Simulation summary

Formula & Space group & Theory & Bulk modulus [GPa] \\
\hline
OsScGe & P$\bar{6}$2m & PBEsol & 178 \\